First-principles data

| formula | space group | theory | computed band-gap energy [eV] |
|---|---|---|---|
| orthorhombic YF3 | Pnma | DD-r2SCANH with spin-orbit coupling | 13.09 |
| KCuO2 | I41/amd, #141 | r2SCAN+U | 1.61 |